Relaxed structures from a DFT study of an adlayer of CN on Al/Cu-terminated η2-CuAl(001) (axes b < c < a)

They can include metastable forms and reference structures, such as a clean host or a free molecule. Learned potentials proposed many of the starting structures, and made any amorphous part.

A slab (Al60C12Cu55N12), relaxed in rev-vdW-DF2 with the first 80 atoms held:
139
Lattice="11.861 0 0 -5.7262 10.3872 0 0 0 27.5" pbc="T T F"
Al 3.222 1.439 6
Cu 5.719 1.651 6.026
Al -0.295 3.516 6
Cu 2.202 3.728 6.026
Al 8.048 5.594 6
Cu -1.315 5.806 6.026
Al 4.531 7.671 6
Cu 7.028 7.883 6.026
Al 1.013 9.749 6
Cu 3.511 9.961 6.026
Al 8.217 1.863 6.053
Al 4.699 3.94 6.053
Al 1.182 6.018 6.053
Al -2.335 8.095 6.053
Al 6.008 10.173 6.053
Cu 1.074 1.818 7.314
Cu 9.417 3.895 7.314
Cu 5.9 5.973 7.314
Cu 2.382 8.05 7.314
Cu -1.135 10.128 7.314
Cu 10.333 1.429 7.399
Cu 6.815 3.507 7.399
Cu 3.298 5.584 7.399
Cu -0.219 7.662 7.399
Cu -3.737 9.739 7.399
Al 5.745 1.694 8.638
Al 2.228 3.772 8.638
Al -1.29 5.849 8.638
Al 7.054 7.926 8.638
Al 3.536 10.004 8.638
Al 2.954 0.985 8.86
Al -0.563 3.063 8.86
Al 7.78 5.14 8.86
Al 4.263 7.217 8.86
Al 0.745 9.295 8.86
Al 0.163 0.276 9.083
Al 8.507 2.353 9.083
Al 4.989 4.431 9.083
Al 1.472 6.508 9.083
Al -2.046 8.586 9.083
Cu 7.436 0.541 10.321
Cu 3.919 2.618 10.321
Cu 0.401 4.696 10.321
Cu -3.116 6.773 10.321
Cu 5.227 8.851 10.321
Cu 4.834 0.152 10.406
Cu 1.317 2.229 10.406
Cu -2.201 4.307 10.406
Cu 6.143 6.384 10.406
Cu 2.625 8.462 10.406
Al 9.552 0.107 11.668
Cu 0.189 0.319 11.694
Al 2.686 0.531 11.72
Al 6.035 2.185 11.668
Cu 8.532 2.397 11.694
Al -0.832 2.608 11.72
Al 2.517 4.262 11.668
Cu 5.015 4.474 11.694
Al 7.512 4.686 11.72
Al -1 6.34 11.668
Cu 1.497 6.551 11.694
Al 3.995 6.763 11.72
Al -4.518 8.417 11.668
Cu -2.02 8.629 11.694
Al 0.477 8.841 11.72
Cu 7.404 0.486 12.982
Cu 3.886 2.564 12.982
Cu 0.369 4.641 12.982
Cu -3.148 6.718 12.982
Cu 5.195 8.796 12.982
Cu 4.802 0.097 13.067
Cu 1.284 2.175 13.067
Cu -2.233 4.252 13.067
Cu 6.111 6.33 13.067
Cu 2.593 8.407 13.067
Al 0.214 0.362 14.305
Al 8.557 2.44 14.305
Al 5.04 4.517 14.305
Al 1.523 6.595 14.305
Al -1.995 8.672 14.305
Al 2.262 3.865 14.488
Al -1.209 5.91 14.497
Al 7.068 7.958 14.532
Al 5.77 1.707 14.552
Al 3.525 10.001 14.645
Al 2.95 1.005 14.693
Al 7.804 5.151 14.684
Al -0.541 3.083 14.768
Al 4.272 7.247 14.756
Al 0.771 9.332 14.76
Cu 6.714 3.373 15.941
Cu 4.131 2.975 15.958
Cu -2.892 7.133 15.952
Cu -0.298 7.508 16.01
Cu 5.496 9.202 16.04
Cu -3.816 9.572 15.961
Cu 7.629 0.972 16.118
Cu 10.228 1.269 16.076
Cu 0.649 5.075 16.095
Cu 3.176 5.433 16.083
Cu 3.132 1.028 17.146
Cu 7.757 5.343 17.133
Cu -0.506 3.165 17.236
Cu 4.281 7.342 17.239
Cu 0.869 9.348 17.237
Al 0.617 0.807 17.327
Al 8.802 3.108 17.263
Al 2.002 3.205 17.32
Al 5.309 5 17.317
Al -1.682 9.11 17.338
Al -1.617 5.463 17.361
Al 5.541 1.358 17.73
Al 6.891 7.602 17.683
Al 9.392 0.369 18.229
Al 1.782 6.167 18.175
C 2.315 8.036 18.195
N 2.948 9.055 18.169
C 5.457 3.006 18.876
C -3.504 8.264 18.885
C 3.203 1.262 19.021
C 7.826 5.354 19.02
C -0.006 6.331 19.035
C 8.489 2.259 19.075
C -0.46 3.167 19.128
C 2.357 4.138 19.064
N 5.223 4.144 19.057
N -1.159 6.14 19.123
C 5.455 7.433 19.079
N -2.408 8.642 19.074
C 0.242 10.359 19.117
N 0.433 0.093 19.201
C 11.118 0.099 19.184
N 2.443 5.112 19.724
N 8.508 1.304 19.77
N 0.445 9.434 19.813
N 4.645 7.322 19.922
N 3.243 1.455 20.177
N 7.872 5.321 20.19
N -0.451 3.117 20.297

A slab (Al60C13Cu55N13), relaxed in rev-vdW-DF2 with the first 80 atoms held:
141
Lattice="11.861 0 0 -5.7262 10.3872 0 0 0 27.5" pbc="T T F"
Al 3.222 1.439 6
Cu 5.719 1.651 6.026
Al -0.295 3.516 6
Cu 2.202 3.728 6.026
Al 8.048 5.594 6
Cu -1.315 5.806 6.026
Al 4.531 7.671 6
Cu 7.028 7.883 6.026
Al 1.013 9.749 6
Cu 3.511 9.961 6.026
Al 8.217 1.863 6.053
Al 4.699 3.94 6.053
Al 1.182 6.018 6.053
Al -2.335 8.095 6.053
Al 6.008 10.173 6.053
Cu 1.074 1.818 7.314
Cu 9.417 3.895 7.314
Cu 5.9 5.973 7.314
Cu 2.382 8.05 7.314
Cu -1.135 10.128 7.314
Cu 10.333 1.429 7.399
Cu 6.815 3.507 7.399
Cu 3.298 5.584 7.399
Cu -0.219 7.662 7.399
Cu -3.737 9.739 7.399
Al 5.745 1.694 8.638
Al 2.228 3.772 8.638
Al -1.29 5.849 8.638
Al 7.054 7.926 8.638
Al 3.536 10.004 8.638
Al 2.954 0.985 8.86
Al -0.563 3.063 8.86
Al 7.78 5.14 8.86
Al 4.263 7.217 8.86
Al 0.745 9.295 8.86
Al 0.163 0.276 9.083
Al 8.507 2.353 9.083
Al 4.989 4.431 9.083
Al 1.472 6.508 9.083
Al -2.046 8.586 9.083
Cu 7.436 0.541 10.321
Cu 3.919 2.618 10.321
Cu 0.401 4.696 10.321
Cu -3.116 6.773 10.321
Cu 5.227 8.851 10.321
Cu 4.834 0.152 10.406
Cu 1.317 2.229 10.406
Cu -2.201 4.307 10.406
Cu 6.143 6.384 10.406
Cu 2.625 8.462 10.406
Al 9.552 0.107 11.668
Cu 0.189 0.319 11.694
Al 2.686 0.531 11.72
Al 6.035 2.185 11.668
Cu 8.532 2.397 11.694
Al -0.832 2.608 11.72
Al 2.517 4.262 11.668
Cu 5.015 4.474 11.694
Al 7.512 4.686 11.72
Al -1 6.34 11.668
Cu 1.497 6.551 11.694
Al 3.995 6.763 11.72
Al -4.518 8.417 11.668
Cu -2.02 8.629 11.694
Al 0.477 8.841 11.72
Cu 7.404 0.486 12.982
Cu 3.886 2.564 12.982
Cu 0.369 4.641 12.982
Cu -3.148 6.718 12.982
Cu 5.195 8.796 12.982
Cu 4.802 0.097 13.067
Cu 1.284 2.175 13.067
Cu -2.233 4.252 13.067
Cu 6.111 6.33 13.067
Cu 2.593 8.407 13.067
Al 0.214 0.362 14.305
Al 8.557 2.44 14.305
Al 5.04 4.517 14.305
Al 1.523 6.595 14.305
Al -1.995 8.672 14.305
Al 5.797 1.769 14.45
Al -1.264 5.926 14.485
Al 7.049 7.952 14.546
Al 3.566 10.016 14.6
Al 2.985 0.961 14.687
Al 7.811 5.185 14.742
Al 4.288 7.252 14.745
Al 0.777 9.353 14.741
Al -0.614 3.133 14.799
Al 2.116 3.618 14.82
Cu 6.807 3.359 15.941
Cu 3.205 5.403 15.92
Cu -0.314 7.596 15.944
Cu 7.628 0.906 16.021
Cu 4.205 2.977 15.977
Cu 0.535 5.129 16.021
Cu -2.913 7.116 16.038
Cu 5.448 9.183 16.039
Cu -3.813 9.534 16.014
Cu 10.257 1.289 16.126
Cu 3.131 1.057 17.102
Cu 4.303 7.105 17.226
Al 0.642 0.795 17.335
Cu -0.28 3.15 17.305
Cu 0.716 9.523 17.274
Al 8.712 2.796 17.359
Cu 7.943 5.309 17.37
Al -1.664 9.148 17.357
Al 5.597 1.483 17.473
Al -1.289 5.942 17.486
Al 5.697 4.35 17.767
C 3.849 5.006 17.809
Al 7.436 7.881 17.828
C 2.31 7.689 18.036
Al 9.16 0.109 18.07
Al 1.555 5.852 18.11
N 2.626 8.834 18.119
C -2.336 4.437 18.502
N 2.934 4.744 18.732
C 5.702 7.674 18.73
C 2.806 1.197 18.903
C -2.58 8.543 19.042
C 10.874 0.023 19.069
C 8.276 1.851 19.103
C 0.364 3.269 19.096
C 6.967 5.345 19.117
C 0.049 9.886 19.054
N 0.173 0.183 19.188
C 5.386 2.751 19.209
C -0.368 6.453 19.219
N 4.733 7.428 19.358
N -2.194 4.22 19.665
N -3.494 8.163 19.685
N 8.338 0.929 19.842
N 0.609 6.465 19.882
Al 2.834 3.324 19.955
N 2.738 1.426 20.067
N 0.949 3.442 20.111
N 4.735 3.061 20.156
N -0.251 10.03 20.18
N 6.865 5.34 20.287

A slab (Al60C13Cu55N13), relaxed in rev-vdW-DF2 with the first 80 atoms held:
141
Lattice="11.861 0 0 -5.7262 10.3872 0 0 0 27.5" pbc="T T F"
Al 3.222 1.439 6
Cu 5.719 1.651 6.026
Al -0.295 3.516 6
Cu 2.202 3.728 6.026
Al 8.048 5.594 6
Cu -1.315 5.806 6.026
Al 4.531 7.671 6
Cu 7.028 7.883 6.026
Al 1.013 9.749 6
Cu 3.511 9.961 6.026
Al 8.217 1.863 6.053
Al 4.699 3.94 6.053
Al 1.182 6.018 6.053
Al -2.335 8.095 6.053
Al 6.008 10.173 6.053
Cu 1.074 1.818 7.314
Cu 9.417 3.895 7.314
Cu 5.9 5.973 7.314
Cu 2.382 8.05 7.314
Cu -1.135 10.128 7.314
Cu 10.333 1.429 7.399
Cu 6.815 3.507 7.399
Cu 3.298 5.584 7.399
Cu -0.219 7.662 7.399
Cu -3.737 9.739 7.399
Al 5.745 1.694 8.638
Al 2.228 3.772 8.638
Al -1.29 5.849 8.638
Al 7.054 7.926 8.638
Al 3.536 10.004 8.638
Al 2.954 0.985 8.86
Al -0.563 3.063 8.86
Al 7.78 5.14 8.86
Al 4.263 7.217 8.86
Al 0.745 9.295 8.86
Al 0.163 0.276 9.083
Al 8.507 2.353 9.083
Al 4.989 4.431 9.083
Al 1.472 6.508 9.083
Al -2.046 8.586 9.083
Cu 7.436 0.541 10.321
Cu 3.919 2.618 10.321
Cu 0.401 4.696 10.321
Cu -3.116 6.773 10.321
Cu 5.227 8.851 10.321
Cu 4.834 0.152 10.406
Cu 1.317 2.229 10.406
Cu -2.201 4.307 10.406
Cu 6.143 6.384 10.406
Cu 2.625 8.462 10.406
Al 9.552 0.107 11.668
Cu 0.189 0.319 11.694
Al 2.686 0.531 11.72
Al 6.035 2.185 11.668
Cu 8.532 2.397 11.694
Al -0.832 2.608 11.72
Al 2.517 4.262 11.668
Cu 5.015 4.474 11.694
Al 7.512 4.686 11.72
Al -1 6.34 11.668
Cu 1.497 6.551 11.694
Al 3.995 6.763 11.72
Al -4.518 8.417 11.668
Cu -2.02 8.629 11.694
Al 0.477 8.841 11.72
Cu 7.404 0.486 12.982
Cu 3.886 2.564 12.982
Cu 0.369 4.641 12.982
Cu -3.148 6.718 12.982
Cu 5.195 8.796 12.982
Cu 4.802 0.097 13.067
Cu 1.284 2.175 13.067
Cu -2.233 4.252 13.067
Cu 6.111 6.33 13.067
Cu 2.593 8.407 13.067
Al 0.214 0.362 14.305
Al 8.557 2.44 14.305
Al 5.04 4.517 14.305
Al 1.523 6.595 14.305
Al -1.995 8.672 14.305
Al 5.773 1.735 14.513
Al 2.233 3.839 14.525
Al -1.241 5.889 14.524
Al 7.024 7.912 14.623
Al 3.534 10.027 14.617
Al 2.954 0.98 14.698
Al 7.831 5.176 14.716
Al 0.759 9.329 14.704
Al -0.536 3.113 14.789
Al 4.275 7.253 14.756
Cu 4.14 2.954 15.936
Cu 6.738 3.394 15.942
Cu -0.296 7.536 15.942
Cu 7.589 0.913 16.034
Cu 5.426 9.254 16.018
Cu -3.814 9.541 16.008
Cu 10.244 1.317 16.104
Cu 3.201 5.415 16.059
Cu -2.914 7.152 16.106
Cu 0.682 5.097 16.156
Cu 3.101 1.07 17.158
Cu 7.764 5.301 17.206
Cu 4.389 7.272 17.207
Al -1.65 9.164 17.235
Cu 0.866 9.357 17.185
Al 0.638 0.771 17.333
Cu -0.384 3.157 17.295
Al 5.255 4.883 17.321
Al 8.549 2.775 17.412
Al 2.146 3.27 17.517
Al -1.358 5.85 17.475
Al 5.524 1.238 17.709
N 2.231 7.942 18.044
C 2.83 8.98 17.979
Al 9.535 0.228 18.17
Al 1.794 6.158 18.171
Al -4.195 7.608 18.245
C -1.959 4.085 18.355
C 5.786 7.656 18.839
C 5.533 2.881 18.863
C 3.263 1.281 19.032
C 0.434 2.841 19.033
N 5.293 4.016 19.064
C 2.671 4.356 19.137
C 7.534 5.617 19.1
C -2.422 8.784 19.055
C 0.203 10.219 19.118
N 0.531 0.02 19.215
C 11.216 0.001 19.178
C 8.33 1.775 19.162
C 0.11 6.433 19.198
N 4.743 7.414 19.334
N -1.053 6.474 19.369
N 9.697 3.909 19.518
N 2.653 5.338 19.792
N -3.29 8.441 19.777
N 8.572 0.886 19.903
N 0.353 9.404 19.95
N 3.412 1.408 20.189
N 0.572 2.778 20.196
N 7.514 5.657 20.272

A slab (Al60C13Cu55N13), relaxed in rev-vdW-DF2 with the first 80 atoms held:
141
Lattice="11.861 0 0 -5.7262 10.3872 0 0 0 27.5" pbc="T T F"
Al 3.222 1.439 6
Cu 5.719 1.651 6.026
Al -0.295 3.516 6
Cu 2.202 3.728 6.026
Al 8.048 5.594 6
Cu -1.315 5.806 6.026
Al 4.531 7.671 6
Cu 7.028 7.883 6.026
Al 1.013 9.749 6
Cu 3.511 9.961 6.026
Al 8.217 1.863 6.053
Al 4.699 3.94 6.053
Al 1.182 6.018 6.053
Al -2.335 8.095 6.053
Al 6.008 10.173 6.053
Cu 1.074 1.818 7.314
Cu 9.417 3.895 7.314
Cu 5.9 5.973 7.314
Cu 2.382 8.05 7.314
Cu -1.135 10.128 7.314
Cu 10.333 1.429 7.399
Cu 6.815 3.507 7.399
Cu 3.298 5.584 7.399
Cu -0.219 7.662 7.399
Cu -3.737 9.739 7.399
Al 5.745 1.694 8.638
Al 2.228 3.772 8.638
Al -1.29 5.849 8.638
Al 7.054 7.926 8.638
Al 3.536 10.004 8.638
Al 2.954 0.985 8.86
Al -0.563 3.063 8.86
Al 7.78 5.14 8.86
Al 4.263 7.217 8.86
Al 0.745 9.295 8.86
Al 0.163 0.276 9.083
Al 8.507 2.353 9.083
Al 4.989 4.431 9.083
Al 1.472 6.508 9.083
Al -2.046 8.586 9.083
Cu 7.436 0.541 10.321
Cu 3.919 2.618 10.321
Cu 0.401 4.696 10.321
Cu -3.116 6.773 10.321
Cu 5.227 8.851 10.321
Cu 4.834 0.152 10.406
Cu 1.317 2.229 10.406
Cu -2.201 4.307 10.406
Cu 6.143 6.384 10.406
Cu 2.625 8.462 10.406
Al 9.552 0.107 11.668
Cu 0.189 0.319 11.694
Al 2.686 0.531 11.72
Al 6.035 2.185 11.668
Cu 8.532 2.397 11.694
Al -0.832 2.608 11.72
Al 2.517 4.262 11.668
Cu 5.015 4.474 11.694
Al 7.512 4.686 11.72
Al -1 6.34 11.668
Cu 1.497 6.551 11.694
Al 3.995 6.763 11.72
Al -4.518 8.417 11.668
Cu -2.02 8.629 11.694
Al 0.477 8.841 11.72
Cu 7.404 0.486 12.982
Cu 3.886 2.564 12.982
Cu 0.369 4.641 12.982
Cu -3.148 6.718 12.982
Cu 5.195 8.796 12.982
Cu 4.802 0.097 13.067
Cu 1.284 2.175 13.067
Cu -2.233 4.252 13.067
Cu 6.111 6.33 13.067
Cu 2.593 8.407 13.067
Al 0.214 0.362 14.305
Al 8.557 2.44 14.305
Al 5.04 4.517 14.305
Al 1.523 6.595 14.305
Al -1.995 8.672 14.305
Al 5.79 1.773 14.448
Al -1.282 5.921 14.5
Al 7.077 7.974 14.506
Al 3.579 10.008 14.604
Al 2.986 0.981 14.684
Al 7.804 5.191 14.74
Al 4.282 7.253 14.735
Al 0.77 9.338 14.739
Al -0.608 3.131 14.811
Al 2.123 3.652 14.798
Cu 6.809 3.35 15.927
Cu 3.229 5.407 15.939
Cu 7.631 0.883 16.017
Cu 4.193 2.996 16.002
Cu 0.525 5.145 16.017
Cu -0.345 7.594 15.958
Cu -3.813 9.559 15.975
Cu 10.256 1.285 16.131
Cu -2.949 7.15 16.062
Cu 5.482 9.172 16.061
Cu 3.127 1.047 17.098
Cu 4.565 7.004 17.206
Al 0.633 0.803 17.34
Cu -0.262 3.167 17.331
Cu 7.908 5.328 17.323
Cu 0.711 9.513 17.259
Al 5.587 1.467 17.434
Al 8.687 2.768 17.358
Al -1.675 9.151 17.431
Al -1.289 6.02 17.561
Al 6.949 7.767 17.706
Al 5.762 4.3 17.813
C 3.911 4.914 17.792
Al 9.109 0.052 18.067
Al 1.633 5.735 18.08
C 2.39 7.583 18.087
N 2.662 8.734 18.123
C -2.21 4.377 18.383
N 3.009 4.681 18.75
C 2.815 1.171 18.902
C 5.188 7.414 19.006
C -2.851 8.607 18.96
C 0.012 9.747 19.043
C 5.108 10.36 19.049
C 8.251 1.822 19.104
C 0.431 3.261 19.116
C 7.068 5.332 19.122
N 0.117 0.222 19.17
C 5.43 2.708 19.211
N -3.912 8.245 19.312
C 0.184 6.275 19.393
N -2.196 3.993 19.516
N -0.936 6.627 19.502
N 8.295 0.876 19.814
Al 2.896 3.272 19.968
N 2.763 1.373 20.072
N 1.006 3.426 20.139
N 4.813 7.657 20.09
N 4.79 2.985 20.178
N -0.301 9.883 20.167
N 6.989 5.286 20.293

A slab (Al60C13Cu55N13), relaxed in rev-vdW-DF2 with the first 80 atoms held:
141
Lattice="11.861 0 0 -5.7262 10.3872 0 0 0 27.5" pbc="T T F"
Al 3.222 1.439 6
Cu 5.719 1.651 6.026
Al -0.295 3.516 6
Cu 2.202 3.728 6.026
Al 8.048 5.594 6
Cu -1.315 5.806 6.026
Al 4.531 7.671 6
Cu 7.028 7.883 6.026
Al 1.013 9.749 6
Cu 3.511 9.961 6.026
Al 8.217 1.863 6.053
Al 4.699 3.94 6.053
Al 1.182 6.018 6.053
Al -2.335 8.095 6.053
Al 6.008 10.173 6.053
Cu 1.074 1.818 7.314
Cu 9.417 3.895 7.314
Cu 5.9 5.973 7.314
Cu 2.382 8.05 7.314
Cu -1.135 10.128 7.314
Cu 10.333 1.429 7.399
Cu 6.815 3.507 7.399
Cu 3.298 5.584 7.399
Cu -0.219 7.662 7.399
Cu -3.737 9.739 7.399
Al 5.745 1.694 8.638
Al 2.228 3.772 8.638
Al -1.29 5.849 8.638
Al 7.054 7.926 8.638
Al 3.536 10.004 8.638
Al 2.954 0.985 8.86
Al -0.563 3.063 8.86
Al 7.78 5.14 8.86
Al 4.263 7.217 8.86
Al 0.745 9.295 8.86
Al 0.163 0.276 9.083
Al 8.507 2.353 9.083
Al 4.989 4.431 9.083
Al 1.472 6.508 9.083
Al -2.046 8.586 9.083
Cu 7.436 0.541 10.321
Cu 3.919 2.618 10.321
Cu 0.401 4.696 10.321
Cu -3.116 6.773 10.321
Cu 5.227 8.851 10.321
Cu 4.834 0.152 10.406
Cu 1.317 2.229 10.406
Cu -2.201 4.307 10.406
Cu 6.143 6.384 10.406
Cu 2.625 8.462 10.406
Al 9.552 0.107 11.668
Cu 0.189 0.319 11.694
Al 2.686 0.531 11.72
Al 6.035 2.185 11.668
Cu 8.532 2.397 11.694
Al -0.832 2.608 11.72
Al 2.517 4.262 11.668
Cu 5.015 4.474 11.694
Al 7.512 4.686 11.72
Al -1 6.34 11.668
Cu 1.497 6.551 11.694
Al 3.995 6.763 11.72
Al -4.518 8.417 11.668
Cu -2.02 8.629 11.694
Al 0.477 8.841 11.72
Cu 7.404 0.486 12.982
Cu 3.886 2.564 12.982
Cu 0.369 4.641 12.982
Cu -3.148 6.718 12.982
Cu 5.195 8.796 12.982
Cu 4.802 0.097 13.067
Cu 1.284 2.175 13.067
Cu -2.233 4.252 13.067
Cu 6.111 6.33 13.067
Cu 2.593 8.407 13.067
Al 0.214 0.362 14.305
Al 8.557 2.44 14.305
Al 5.04 4.517 14.305
Al 1.523 6.595 14.305
Al -1.995 8.672 14.305
Al 5.769 1.7 14.545
Al 2.235 3.861 14.502
Al -1.203 5.875 14.522
Al 7.056 7.948 14.564
Al 3.54 10.019 14.644
Al 2.951 1.009 14.676
Al 7.808 5.149 14.666
Al 4.263 7.255 14.739
Al 0.771 9.312 14.733
Al -0.534 3.092 14.798
Cu 4.139 2.973 15.926
Cu 6.73 3.372 15.904
Cu -2.889 7.125 15.949
Cu -3.826 9.61 15.942
Cu -0.302 7.494 16.008
Cu 7.609 0.947 16.084
Cu 10.246 1.295 16.124
Cu 3.187 5.436 16.051
Cu 5.497 9.217 16.057
Cu 0.644 5.056 16.175
Cu 3.125 1.055 17.124
Cu 7.774 5.306 17.113
Cu 4.32 7.315 17.211
Cu 0.881 9.32 17.195
Cu -0.517 3.187 17.338
Al 5.315 4.961 17.29
Al -1.682 9.13 17.299
Al 8.663 3.009 17.387
Al 0.655 0.727 17.492
Al 2.208 3.319 17.467
Al -1.636 5.634 17.536
Al 6.784 7.474 17.72
Al 5.527 1.207 17.752
C 2.318 7.949 18.098
N 2.911 8.989 18.052
Al 9.396 0.266 18.174
Al 1.68 6.142 18.188
C 0.612 2.519 18.811
C 5.547 2.897 18.831
C -1.621 3.863 18.824
C -3.63 8.311 18.802
C 3.341 1.204 18.991
N 5.311 4.036 19.005
C 7.691 5.547 18.982
N -2.543 8.716 18.978
C 8.273 1.955 19.078
C 2.67 4.387 19.119
C -0.014 6.488 19.149
C 5.274 7.372 19.094
C 0.229 10.172 19.121
N -1.184 6.5 19.244
C 5.324 10.26 19.192
N -5.364 10.228 19.291
N 8.445 1.03 19.794
N 2.557 5.337 19.811
N 0.435 9.286 19.863
N 0.849 2.524 19.967
N -1.907 3.871 19.968
N 3.513 1.319 20.147
N 7.636 5.713 20.142
N 4.648 7.403 20.085
